* Ti4C3N in P4/mmm: hybrid DFT (HSE06) (remark: doubtful: it includes the strain energy of another functional's geometry) E_form -1.26 eV atom⁻¹